Simulation summary

crystal  space group  system  method  remark  result
Co segregated at the Σ7 (321)[$\bar{1}$11] symmetric tilt grain boundary in fcc Rh  -  one impurity atom per 0.81 nm²  RPBE  only its sign in r2SCAN was checked against measurements  ΔW$_{sep}$ per solute atom (Rice-Wang), solute at the most stable site of either fracture surface, negative for embrittlement 0.04 eV
isolated neutral Br–Ir atom pair  -  lowest-lying state found, taken as positive with the positive pole at Ir  scalar-relativistic r2SCAN  -  electric dipole moment at an internuclear distance of 0.8 Å -1.43 D; electric dipole moment at an internuclear distance of 0.9 Å -0.40 D; electric dipole moment at an internuclear distance of 1 Å -1.08 D; electric dipole moment at an internuclear distance of 1.1 Å -0.96 D; electric dipole moment at an internuclear distance of 1.2 Å -0.36 D; electric dipole moment at an internuclear distance of 1.3 Å 0.00 D
zinc-blende GaAs  F-43m  vacancy on Ga's site, charge -3, no free-carrier scattering  PBEsol (partly with r2SCAN force constants) + T-matrix and Boltzmann transport  the same calculation in r2SCAN missed its lab check on dopants that give free carriers; the defect's scattering is probably a little low; the change in the bonds probably reaches beyond the atoms calculated; from a small supercell, whose images affect the defect strongly; a lower structure may have been missed; this charge state may not be the stable one  critical defect concentration for a 10% drop in κ$_L$ at 300 K 4.7e+18 per cm³; critical defect concentration for a 50% drop in κ$_L$ at 300 K 6.8e+19 per cm³
PF$_2$(ads) → PF(ads) + F(ads) on NiSi(010) (Ni/Si termination, b < a < c)  -  -  rev-vdW-DF2  not checked against measurements  ΔE$_{rxn}$ (species adsorbed separately) -1.29 eV
α-cristobalite SiO2(101) with 4.9 single silanols per nm²  -  C atom (in C4H12NSi; bonded to N and 3 C) of the adsorbed product of the step O-H* + SiH2(NHtBu)2 → O-SiH2(NHtBu)* + tBuNH2, coverage 0.61 per nm²  PBEsol ΔSCF on r2SCAN+rVV10 geometries  its lab check passed, but had no case like this; the product may have lower forms  C 1s core-level binding energy (CLBE, from the surface's pre-adsorption vacuum level, aligned to one measured peak) 291.75 eV
O interstitial in 2:1:2 (In:Ga:Zn) amorphous In-Ga-Zn oxide  -  charge -2, as an oxide ion, with O bonded to Zn at 1.96 Å, In at 2.14 Å, In at 2.20 Å, In at 2.32 Å  r2SCAN  a learned potential made the glass  harmonic frequency of the defect's highest localized mode with the host clamped 506 cm^-1; Bader charge on that O atom -1.27 e
4H-SiC  P6$_3$mc  H$_{i}$-P$_{Si}$ pair, 4H polytype, charge +1, spin 1/2, on the hexagonal site of Si, about C3v symmetry, nucleus: C with 1 H at 1.09 Å and 3 Si at 1.86 Å, 2.84 Å from the atom with the most spin  r2SCAN on HSE06 geometries  this charge is never the stable one; in a test radical the isotropic part was over 25% off the all-electron value  isotropic ¹³C hyperfine coupling constant 27.1 MHz; b(¹³C) (where A∥ = a + 2b) 6.77 MHz
Mo-Al compound Mo$_3$Al  Pm$\bar{3}$n  unsupported (100) film with a thickness of 0.19 nm, made, 1 atomic layer, both faces Al/Mo-terminated, 300 K, current along the less conductive in-plane <100> axis  PBEsol on rescaled r2SCAN geometries  not checked against measurements; functionals differ widely on its moments; very sensitive to the Fermi level  Sharvin conductance per width G$_{Sh}$/W at a Fermi-level offset of -0.2 eV 1.89 G₀/nm; Sharvin conductance per width G$_{Sh}$/W at a Fermi-level offset of -0.1 eV 1.84 G₀/nm; Sharvin conductance per width G$_{Sh}$/W at a Fermi-level offset of +0.1 eV 4.85 G₀/nm; Sharvin conductance per width G$_{Sh}$/W at a Fermi-level offset of +0.2 eV 5.13 G₀/nm
NaCl-type MgO  -  R$\bar{3}$m structure, constrained to the VN lattice in the (111) film plane  DD-PBE0 on r2SCAN+rVV10 geometries  not checked against measurements  theoretical band gap 8.47 eV
reaction Ir(acac)(CO)2* + O* → Ir(CH3C(O)CC(CH3)O)(CO)2* + OH* on Ir(111) precovered with 5.0 O per nm²  -  1.61 nm² cell, acac: acetylacetonate  RPBE//rev-vdW-DF2  the clean surface's cell may differ in width  ΔE$_{TS}$ relative to the clean surface (gas-phase reference for both) 1.36 eV
amorphous TiO$_2$ surface with an OH density of 4.1 nm⁻²  -  reaction O-H* + HfCl4 → O-HfCl3* + HCl at a full inhibitor layer of pyridine (bound by pyridine + H* → C5H6N*; 1.4 per nm²), less one molecule per cell,, 1.46 nm² supercell, gas pressure 10 Pa  transition-state theory on optB88-vdW//r2SCAN+rVV10  not checked against measurements; one patch of a glass that a learned potential made; with estimated vibrations  log10 of the net rate per site in s⁻¹ at 150 °C, ignoring competing reactions -3.1; log10 of the net rate per site in s⁻¹ at 250 °C, ignoring competing reactions 0.0; log10 of the net rate per site in s⁻¹ at 350 °C, ignoring competing reactions 2.1
Ru(0001)-(2×2) with 0.25 ML of O in hcp sites  -  C atom (bonded to H and 2 C; one of 4 alike) of intact adsorbed benzotriazole, adsorbed at an areal density of 0.99/nm²  PBEsol ΔSCF on r2SCAN+rVV10 geometries  not checked against measurements  core-level C 1s binding-energy shift (relative to C bonded to H and 2 C in gaseous benzotriazole, 1.38 and 1.40 Å from its heavy neighbours, after adding the adsorbate-free surface's work function) -1.32 eV
monoclinic HfO$_2$  -  O$_{i}$, charge -1, spin 1/2, about C1 symmetry, nucleus: Hf with 8 O at 2.05 to 2.37 Å, 2.35 Å from the atom with the most spin  PBEsol on HSE06 geometries  this charge is never the stable one; the isotropic part lacks core polarization  Hf-177 isotropic HFCC -7.90 MHz; b(¹⁷⁷Hf) in A∥ = a + 2b 0.20 MHz
ion-pair production in the gas phase (e + GeH(NH$_2$) → Ge(NH$_2$)⁺ + H⁻ + e)  -  -  B2GP-PLYP-D3(BJ)//ωB97X-D3(BJ)  not checked against measurements  thermochemical threshold at 0 K 9.15 eV
amorphous Ga-Zn-O with Ga:Zn = 5:1  -  Ga atom (neighbours O at 1.85, 1.88 and 1.89 Å; nearest metal Zn at 2.91 Å; 1.8 Å from the defect) with the most spin in its sphere at an O vacancy (charge +1; the missing O was bonded to 2 Ga and 2 Zn; nearest metals Ga at 1.8 Å, Zn at 2.0 Å, Zn at 2.2 Å, Ga at 2.3 Å and Ga at 3.2 Å)  LAK on r2SCAN geometries  a learned potential made the glass; this form is never the stable one in HSE06  atomic s spin population ρ$_s$ in the PAW sphere 0.133 electrons; spin-up minus spin-down p occupancy of the atom's PAW sphere 0.100 electrons; d spin density integrated over the atom's PAW sphere 0.004 electrons
Cl on O's site in amorphous InGaZnO4 of low density (5.24 g/cm³)  -  at an O site originally bonded to Zn at 2.02 Å, Zn at 2.04 Å, In at 2.22 Å, In at 2.23 Å, Fermi level at the conduction band minimum, against ½Cl2 and ½O2  r2SCAN  a learned potential made the glass; not checked against measurements; one site in one model; in a larger cell the conduction band may take its electrons  formation energy of the defect in the -1 charge state 2.40 eV
(2×1)-reconstructed Ge(100) surface with each dimer atom capped by one H  -  C atom (in C9H24HfN3; bonded to 3 H and N; one of 3 alike) of the adsorbed product of the step Ge-H* + Hf(NEtMe)4 → Ge-Hf(NEtMe)3* + HNEtMe, adsorbed at an areal density of 0.78/nm²  PBEsol ΔSCF on r2SCAN+rVV10 geometries  its lab check passed, but had no case like this; the product may have lower forms  C 1s core-level binding energy (CLBE, from the surface's pre-adsorption vacuum level, aligned to one measured peak) 290.07 eV
bare Co(0001)  -  Ru atom (in C8H10O2Ru; bonded to 6 C, and to 2 Co of the surface) of the adsorbed product of the step Ru(dmbd)(CO)3 → Ru(dmbd)(CO)2* + CO* (dmbd = 2,3-dimethylbutadiene), coverage 1.19 per nm²  r2SCAN on r2SCAN+rVV10 geometries  the product may have lower forms  ground-state q$_{Bader}$(Ru) 0.46 e; final-state Bader charge of Ru, including the core-hole charge 0.11 e; ΔN$_{Bader}$ of the adsorbate (core-hole state minus ground state, overestimates charge transfer) 1.00
gaseous GeF3I  -  name: trifluoroiodogermane  ωB97X-D3(BJ)  -  net Hirshfeld charge on the Ge atom 0.59 e; per-atom F Hirshfeld charge -0.21 e; net Hirshfeld charge on the I atom 0.04 e
(Al2Ga)≡N• dangling bond near the Si$_3$N$_4$/polar Al$_{0.25}$Ga$_{0.75}$N interfaces  -  0.8 Å into the Al0.25Ga0.75N from interface 2, the N face, (000-1), of Al0.25Ga0.75N against Si3N4, total charge 0, reaction: N• + H2 → N-H + H  HSE06  one path at one site in one model; the released atom ends up bonded, not free; the start is hardly a minimum; not checked against measurements  relative energy of the initial state (zero: separated neutral dangling bond and H$_2$ gas molecule) 0.40 eV
Ni-Al compound Ni$_3$Al  Pm$\bar{3}$m  interstitial O diffusion  RPBE + harmonic transition-state theory on rescaled r2SCAN geometries and vibrations  not checked against measurements; run without spin, though r2SCAN would give the crystal moments  log10 of the diffusion coefficient in m²/s at 100 °C -16.1; log10 of the diffusion coefficient in m²/s at 400 °C -11.8; log10 of the diffusion coefficient in m²/s at 800 °C -9.8; Arrhenius activation energy E$_a$ of diffusion at 400 °C 0.72 eV; log10 of the diffusion pre-exponential factor D$_0$ (m²/s) at 400 °C -6.4
bare Si(100) in the p(2×2) buckled-dimer reconstruction  -  surface Si atom (bonded to 3 Si, and to Pt of the adsorbate; 0.2 Å below the adsorbate-free surface's top heavy atom) beside reacted Pt(MeCp)Me3 (split into C8H13Pt (on Si) and CH3 (on Si)), adsorbed at an areal density of 0.85/nm²  r2SCAN on r2SCAN+rVV10 geometries  other products may be lower  ground-state q$_{Bader}$(Si) 0.25 e; final-state Bader charge of Si, including the core-hole charge -1.11 e
amorphous InGaZnO_x (In/Ga/Zn molar ratio 3/1/2)  -  O atom (neighbours Zn at 1.97 Å (which has 4 O), In at 2.10 Å (6 O), In at 2.25 Å (6 O), In at 2.60 Å (6 O)), defect-free quenched configuration #3, spectral broadening 1 eV, measured ZnO peak used as the energy calibration standard  r2SCAN with half a core hole  not checked against measurements; a learned potential made the glass  cross section at the 1st of 3 maxima in the O K-edge NEXAFS spectrum 1.11 Mb; absolute height of the 2nd of 3 peaks in the oxygen K-edge absorption spectrum 1.03 Mb; σ$_{peak}$ (O K-edge XAS, peak 3 of 3) 0.41 Mb
Ti$_2$CN  I4$_1$/amd  Ag$_{i}$, ordered alloy  r2SCAN  not checked against measurements; it pushes an atom of C off its site  solution energy of Ag relative to bulk Ag 10.94 eV